Simulation summary

Compound & Symmetry & Theory & Formation energy from the elements [eV atom⁻¹] \\
\hline
Er$_{2}$AlSi$_{2}$ (erbium aluminum silicide) & No. 71 & DFT (r2SCAN) & -0.77 \\